Calculated properties

PBEsol run on (010) orthorhombic ordered Sn0.125Si0.875 surface (No. 35), film thickness: 14.3 Å, termination: H finished: z_max − z_min of the non-H nuclei in the slab = 13.03 Å, closest contact distance among atoms other than hydrogen = 2.348 Å